YCu4In intermetallic (F-43m) was studied in HSE06 + SOC, where its S (undoped, τ ∝ 1/DOS, 300 K) equals -92 μV/K, its S (undoped, τ ∝ 1/DOS, 600 K) equals -78 μV/K and its S (undoped, τ ∝ 1/DOS, 900 K) equals -68 μV/K.